{"compound": "substrate-free HfO2 film with a thickness of 6 cation layers, cut parallel to the (100) plane of the polar Pca21 crystal", "system": "polar axis c, 1×2 cell, bare, doped with 1 Ta for Hf and 1 N for O per 51 Å² cell, dopants in the second cation layer", "method": "one-shot HSE06 on r2SCAN+rVV10 orbitals and geometries", "remark": "the same calculation in r2SCAN+rVV10 missed its lab check; the doped film is only metastable; the doped film is only metastable with the dopants in the middle", "Ta dopant segregation energy from the center of the film (negative favors segregation) [eV per Ta]": -0.163}
{"compound": "unsupported 6-cation-layer Hf0.5Zr0.5O2 (101) slab cleaved from the tetragonal P42/nmc phase", "system": "indexed on a 3.6 × 3.6 × 5.2 Å cell, Hf and Zr in alternate planes, bare, doped with 1 Ta for Hf and 1 N for O per 45 Å² cell, dopants in the second cation layer", "method": "LDA on r2SCAN+rVV10 geometries", "remark": "the same calculation in r2SCAN+rVV10 missed its lab check; the doped film is only metastable; the doped film is only metastable with the dopants in the middle", "Ta dopant segregation energy from the center of the film (negative favors segregation) [eV per Ta]": -0.160}